Calculations on VAu2 intermetallic (space group Immm) with DFT-r2SCAN (remark: doubtful: it relaxed to a cell whose proportions differ from the given one's by over 8%) yield a net magnetic moment μ of 0.7 Bohr magnetons per atom.